crystal & space group & system & functional & calculated band gap [eV] & expt. \\
\hline
WMo$_{3}$O$_{12}$ (tungsten molybdenum oxide) & Pm & +1.5% biaxial strain in the (001) plane, other dimensions held & r2SCAN+rVV10 & 1.90 & - \\
In$_{3}$GaO$_{6}$ (indium gallium oxide) & R3 & -3% biaxial strain in the (0001) plane & HSE06@PBE & 2.83 & - \\
TlI (thallium iodide) & Cmcm & - & rev-vdW-DF2 & 2.01 & band gap 2.8 eV \\
MoGe$_{2}$C$_{3}$ & P6$_{3}$mc & on the lattice of MoSi2C3 & DFT-PBEsol & 0.00 & - \\
TiZr$_{2}$TaSi$_{4}$ (titanium zirconium tantalum silicide) & Pmmm & - & DFT (LDA) & 0.00 & - \\
bütschliite K$_{2}$CaC$_{2}$O$_{6}$ & - & -1% biaxial strain in the (0001) plane & HSE06@PBE & 6.16 & - \\
Li$_{2}$H$_{2}$OS & Pm & - & GW (G0W0 from PBE) & 5.44 & - \\
Ta2Nb3N5 & P-6m2 & +0.8% biaxial strain in the (0001) plane & DFT (LDA) & 0.00 & - \\
AuCu$_{2}$ intermetallic & P$\bar{3}$m1 & -3% uniaxial strain along [0001] & revPBE & 0.00 & - \\
SrH$_{2}$ (strontium hydride) & Pnma & on the lattice of BaH2 & HSE06@PBE & 4.11 & - \\
Rh2O3(II)-type In$_{2}$O$_{3}$ & - & -3.6% uniaxial strain along [001] & HSE06@PBE & 2.43 & unstrained In2O3 (bixbyite, Ia-3): optical gap 3.71 eV \\
Mg3Hg5O8 & Pm & - & DFT-PBEsol & 0.00 & - \\